Crystal & Space group & Case & Functional & Volume [Å3/atom] \\
\hline
magnesium scandium zirconium oxide (MgSc$_{2}$ZrO$_{6}$) & R3, rhombohedral & - & r²SCANh & 12 \\
magnesium hafnium nitride (Mg$_{4}$HfN$_{4}$) & C2/m, monoclinic & no spin & DFT (r2SCAN) & 13 \\
CuGa2Si2N5 & C2 & - & DFT (r2SCAN) & 10 \\
Ba$_{2}$Sr$_{6}$Ti$_{5}$Re$_{3}$O$_{24}$ & R$\bar{3}$, rhombohedral & - & r²SCAN+U & 12 \\